Computed values

Q: What does HISS give for C on O's site near the interface of amorphous Al2O3 on β-Ga2O3(-201) (0.8 Å on the β-Ga2O3 side of interface 1) (remark: one site in one model; a metastable level in HSE06; the defect moves or rebonds away from this site; includes a wider rearrangement of the stack; the same calculation in HSE06 missed its lab check)?
A: The transition level above valence band of β-Ga2O3 (+6/+5) is 4.11 eV.